Computed values

Formula & Symmetry & Case & Method & Work function [eV] \\
\hline
LaAg2SnGe & I4mm, #107 & (100) face, slab thickness = 4.4 Å & GGA-PBEsol & 4.00 \\
Ni6BSn2 & Fm-3m, #225 & (111) face, slab thickness = 17.4 Å & r2SCAN+rVV10 & 4.90 \\